Cu$_{2}$MgSiSeS$_{3}$(001) surface (No. 8) by r2SCAN (remark: may be polar) -> surface energy 1.1 J/m²
Ta$_{5}$As$_{4}$(210) surface (No. 87) by r2SCAN -> surface energy 1.4 J/m²
Cd3ZnTe4 (P-43m), (331) surface by r2SCAN+rVV10 -> surface energy 0.5 J/m²
TmLuOs(102) surface (No. 62) by r2SCAN -> surface energy 1.3 J/m²
La$_{4}$GeSe$_{3}$(001) surface (No. 139) by r2SCAN -> surface energy 0.6 J/m²
Hf5Pb3B (P63/mcm), (11-20) surface by r2SCAN -> surface energy 1.3 J/m²
chalcopyrite CuInS$_{2}$(110) surface by r2SCAN -> surface energy 0.5 J/m²
Ir2Si (Pnma), (013) surface by LDA -> surface energy 2.4 J/m²